With DFT (r2SCAN), we obtain for Sc5Co4Si10 [No. 127] a shortest Co–Si distance of 2.20 angstrom and a shortest Sc–Si distance of 2.68 angstrom.